First-principles data

* Mo2ReS3Se3, free-standing 2D crystal, in-plane strain: +1.5%, biaxial: LDA+SOC (remark: doubtful) workfunction 4.56 eV